Computed values

Task: estimate the DFT-PBE result for orthorhombic MgCd₂SSe₂ [Imm2, No. 44].
Answer: lattice constant a 4.260 Å, lattice constant b 12.80 Å, lattice constant c 6.003 Å, density 4.456 g/cm³, mean distance to the nearest neighbour 2.553 Å and shortest distance from Se to its first shell of neighbours 2.595 Å

Task: estimate the DFT-PBEsol result for orthorhombic CoCu₂Al₃ [Fmm2, No. 42].
Answer: lattice constant a 4.683 Å, lattice constant b 8.899 Å, lattice constant c 7.685 Å, density 5.536 g/cm³ and mean distance to the nearest neighbour 2.426 Å

Q: What does DFT-PBEsol give for monoclinic ZnV₂O₆ [C2, No. 5]?
A: The lattice constant a is 9.836 Å, the lattice constant b is 3.617 Å, the lattice constant c is 6.729 Å, the density is 3.674 g/cm³, the mean distance to the nearest neighbour is 1.735 Å and the β of the conventional cell is 96.16 °.
In experiments on it, the density is 4.38 g/cm³ (single crystal, X-ray density).

Q: What does DFT-PBE give for Fe4Co3Pd [Cmmm]?
A: The lattice constant a is 5.866 Å, the lattice constant b is 11.54 Å, the lattice constant c is 2.889 Å, the density is 8.601 g/cm³ and the mean distance to the nearest neighbour is 2.482 Å.

Q: What does DFT-PBEsol give for hexagonal La₂Pd₄Ga₃Al₃ [P6/mmm, No. 191]?
A: The lattice constant a is 5.432 Å, the lattice constant c is 8.478 Å, the density is 7.616 g/cm³, the mean distance to the nearest neighbour is 2.703 Å, the shortest distance from Al to its first shell of neighbours is 2.585 Å and the longest distance from Al to its first shell of neighbours is 2.716 Å.

Task: estimate the DFT-PBEsol result for orthorhombic InGaAsSb [Pmm2, No. 25].
Answer: lattice constant a 4.285 Å, lattice constant b 4.323 Å, lattice constant c 6.132 Å, density 5.573 g/cm³ and mean distance to the nearest neighbour 2.582 Å

Q: What does DFT-PBEsol give for orthorhombic Y₃Sc₄GaN₈ [Pmmm, No. 47] (+1% uniaxial strain along [100])?
A: The lattice constant a is 3.297 Å, the lattice constant b is 6.486 Å, the lattice constant c is 9.196 Å, the density is 5.306 g/cm³, the mean distance to the nearest neighbour is 2.257 Å and the shortest distance from N to its first shell of neighbours is 2.214 Å.

Task: estimate the DFT (LDA) result for tetragonal ReMoO₆ [P4/mmm, No. 123] (+2% biaxial strain in the (001) plane).
Answer: lattice constant a 5.399 Å, lattice constant c 3.728 Å, density 5.778 g/cm³, mean distance to the nearest neighbour 1.873 Å and strain normal to the (001) plane -0.293 %

Q: What does DFT-PBEsol give for tetragonal PrNi₂B₂C [I4/mmm, No. 139] (+2.4% biaxial strain in the (110) plane)?
A: The lattice constant a is 3.606 Å, the lattice constant c is 10.31 Å, the density is 7.239 g/cm³, the mean distance to the nearest neighbour is 1.869 Å, the shortest distance from B to its first shell of neighbours is 1.509 Å and the longest distance from B to its first shell of neighbours is 1.509 Å.
In experiments on unstrained PrNi2B2C (I4/mmm), a = 3.712 Å (298 K).

Task: estimate the DFT-PBE result for monoclinic Sn₂SSeTe₂ [C2/m, No. 12].
Answer: lattice constant a 14.01 Å, lattice constant b 7.553 Å, lattice constant c 8.554 Å, density 5.508 g/cm³, mean distance to the nearest neighbour 2.785 Å and β of the conventional cell 126.5 °

Task: estimate the DFT-PBE result for trigonal Li₄NiZnSi₂ [P3̄m1, No. 164].
Answer: lattice constant a 4.074 Å and lattice constant c 16.42 Å

Q: What does DFT-PBE give for ZnCuSn2O6 [Cm]?
A: The lattice constant a is 11.49 Å, the lattice constant b is 3.266 Å, the lattice constant c is 7.951 Å, the density is 5.587 g/cm³, the mean distance to the nearest neighbour is 2.000 Å and the β of the conventional cell is 112.9 °.